At the r2SCAN+rVV10 level, Sb_6 adsorbed on the (2×2) O(hcp)/Ru(0001) surface at 0.25 ML O coverage (most favorable stacked or standing-up configuration) (remark: the slab's magnetism may be an artefact) shows a minimum intra-cluster Sb-Sb bond length of 3.01 Å, a min. distance to a surface oxygen atom of 2.50 Å, a sum of the Bader charges of the cluster atoms of 1.41 e, a Hirshfeld-partitioned net spin moment on the supported cluster of 0.0 μ_B and an energy to detach the cluster from the support with its shape held frozen (positive if bound) of 11.43 eV.